First-principles data

compound	space group	case	theory	remark	result
4H-CSi	-	Oᵢ, 4H polytype, charge +1, spin 1/2, about Cs symmetry, nucleus: Si with 4 C at 1.81 to 1.87 Å, 1.81 Å from the atom with the most spin, mean of 2 alike	HSE06	the isotropic part lacks core polarization	Fermi-contact hyperfine coupling a for silicon-29 34.0 MHz; ²⁹Si dipolar hyperfine coupling T (A∥ = a_iso + 2T) 1.30 MHz
CoCl₂ (bulk)	R-3m	etch reaction CoCl2(s) + Hacac(g) → CoCl(acac)(g) + HCl(g)	ωB97M-V//r2SCAN+rVV10	only r2SCAN+rVV10 has a lab check's verdict	overall ΔE per removed atom 2.03 eV
bare Cu(111)	-	surface Cu atom (bonded to 9 Cu, and to N of the adsorbate; 0.1 Å above the adsorbate-free surface's top heavy atom; one of 3 alike) beside intact adsorbed NO, coverage 1.14 per nm²	r2SCAN on r2SCAN+rVV10 geometries	-	Bader charge on Cu in the ground state 0.15 e; Bader charge on core-ionised Cu, counting the hole's positive charge 0.61 e
C_Al in NiAl(110) (Al/Ni-terminated, site depth 4.2 Å)	-	C does not stay on-site when relaxed	RPBE on rescaled rev-vdW-DF2 geometries	the same calculation in rev-vdW-DF2 missed its lab check on pure metals; metastable, as a structure with a displaced host atom lies lower	energy cost of replacing one aluminum atom by carbon, relative to gaseous CH₄ less 2 H₂ and to solid aluminum 5.54 eV
non-crystalline InGaZnO₄	-	O atom (neighbours Ga at 1.88 Å (which has 3 O), Zn at 2.00 Å (4 O), Zn at 2.07 Å (4 O), In at 2.29 Å (6 O); 2.72 Å from the defect) at an O vacancy (charge +1; the missing O was bonded to 1 In, 1 Ga and 2 Zn; nearest metals Ga at 1.9 Å, Zn at 2.3 Å, In at 2.4 Å, Zn at 2.4 Å and In at 3.6 Å)	LAK on r2SCAN geometries	not checked against measurements; a learned potential made the glass; it may ionize in a larger cell; this form is never the stable one in HSE06	¹⁷O a_iso -95.0 MHz; smallest-magnitude principal value of the ¹⁷O hyperfine tensor -84.0 MHz; ¹⁷O hyperfine coupling Ayy (intermediate-magnitude principal value) -84.0 MHz; ¹⁷O hyperfine principal value (largest in magnitude) -118 MHz
the gas-phase dissociation GeH3Me → GeH2Me + H	-	-	ωB97M-V//ωB97X-D3(BJ)	not checked against measurements	bond strength (BDE, 0 K) 3.57 eV
germanium-alloyed rutile TiO₂ containing 4 Ge in place of Ti per 8 formula units	-	one SQS supercell relaxed to zero stress, Cm symmetry, parent rutile axes, a ≤ b	PBEsol	the same calculation in r2SCAN+rVV10 missed its lab check; the cell is polar, so this may be a frozen ferroelectric's response; undoped rutile TiO2 comes out much too soft	soft phonon frequency for polarization along a 91 cm^-1; polar soft-mode frequency ωSM along b 91 cm^-1; soft-mode frequency (E ∥ c) 164 cm^-1; soft-mode share of the a-axis lattice permittivity 0.14; fractional soft-mode contribution to ε_ion along b 0.14; soft-mode fraction of the ionic dielectric tensor component ε_ion,cc 0.18
Y:ZrO₂ in the antipolar Pbca phase, 6.25 cation% Y, with compensating V_O on 1.56% of O sites	-	Zr₃₀Y₂O₆₃ SQS supercell, one configuration, matched to the polar phase's (001) plane at -1% biaxial strain, own lowest-energy orientation	r2SCAN+rVV10	-	average QTAIM atomic charge of Y 2.23 e; average QTAIM atomic charge of Zr 2.69 e; average QTAIM atomic charge of O -1.35 e
pair of neutral V and Sr atoms in vacuum	-	lowest of the calculated electronic states	scalar-relativistic r2SCAN	-	E(HOMO) at a distance of 0.25 Å -3.83 eV; E(HOMO) at a distance of 0.3 Å -4.61 eV; E(HOMO) at a distance of 0.35 Å -3.82 eV; E(HOMO) at a distance of 0.4 Å -4.51 eV; E(HOMO) at a distance of 0.45 Å -4.27 eV; E(HOMO) at a distance of 0.5 Å -3.72 eV
one F atom replacing one O atom in amorphous In-Zn oxide (In:Zn atomic ratio 1:3)	-	charge +1, as a fluoride ion, with F bonded to Zn at 2.04 Å, Zn at 2.11 Å, Zn at 2.30 Å, In at 2.41 Å	r2SCAN	a learned potential made the glass	ω_max of the defect (harmonic, host fixed) 298 cm^-1; Bader charge on that F atom -0.80 e
O_i in a-In-Ga-Zn-O (In:Ga:Zn = 1:2:1)	-	at a site where it rests at charge 0 as a peroxide ion, with O bonded to Zn at 2.00 Å, Zn at 2.03 Å, Zn at 2.14 Å, and O bonded to Ga at 2.03 Å	HSE06	a learned potential made the glass; not checked against measurements, and a related check on crystals missed; a single hole may be bound too weakly; one site in one model	charge-state transition level (0/−) under the CBM 0.35 eV; charge-state transition level (−/2−) under the CBM 1.74 eV; charge-state transition level (0/−) referenced to the VBM 2.46 eV; charge-state transition level (−/2−) referenced to the VBM 1.07 eV
OH-terminated amorphous SiO₂ (4.1 OH nm⁻²)	-	reaction O-H* + HfCl4 → O-HfCl3* + HCl, slab cell with a surface area of 1.45 nm²	r2SCAN+rVV10	one patch of a glass that a learned potential made; the slab has a lower form	dTS(H–Cl) of the bond formed in the reaction 1.43 Å; dTS(Hf–O) of the bond formed in the reaction 2.10 Å; O–H separation at the saddle point for the bond that breaks 1.39 Å; Hf–Cl separation at the saddle point for the bond that breaks 2.78 Å; lower bound on the imaginary frequency of the transition state 360 cm^-1; zero-point correction to the activation energy measured from the separated reactants -0.09 eV
O-covered Ir(111) (0.25 ML, fcc sites, 2×2)	-	surface Ir atom (bonded to 9 Ir, and to C and Mo of the adsorbate; 1.0 Å below the adsorbate-free surface's top heavy atom; one of 3 alike) beside reacted Mo(CO)6 (split into C5MoO5 (on Ir and O) and CO (on Ir)), θ = 0.98 nm⁻²	r2SCAN+rVV10	other products may be lower	smallest bonded Ir–Ir distance 2.66 Å; largest bond length d(Ir–Ir) 2.95 Å; surface–adsorbate Ir–C bond length 2.07 Å; surface–adsorbate Ir–Mo bond length 2.79 Å
hydroxylated monoclinic HfO₂(-111) surface (2.3 terminal OH/nm², 2.3 bridging OH/nm²)	-	Cl atom (bonded to Si, and to Hf of the surface; Cl-Si 2.14 Å, Cl-surface Hf 2.99 Å) of intact adsorbed SiCl4, θ = 0.76 nm⁻²	r2SCAN ΔSCF on r2SCAN+rVV10 geometries	its lab check passed, but had no case like this; at best metastable, as a reacted form is lower	Cl 2p3/2 binding energy (referenced to the vacuum level of the adsorbate-free surface, calibrated to one measured line) 204.93 eV
fcc Rh(111) / L12 Al3Sc(111) junction	-	stacking from bottom to top, 13:3 coincidence cell, strain ≤ 1.7%, close-packed rows rotated by 16° from one crystal to the next	PBEsol	the same calculation in r2SCAN missed its lab check; an idealized interface	interfacial work of adhesion, Al₃Sc overlayer on Rh 4.33 J/m²
Σ43 (335)[1-10] symmetric tilt grain boundary in bcc Ta	-	-	r2SCAN	not checked against measurements; a lower structure may exist; may depend on the cell's size	separation work with plain, relaxed crystal surfaces as the final state 4.94 J/m²